Simulation summary

formula & space group & functional & superconducting temperature by anisotropic Eliashberg theory in r2SCAN [K] \\
\hline
ZrTi2Tc2 & I4/mmm & anisotropic Eliashberg theory in r2SCAN & 2.9 \\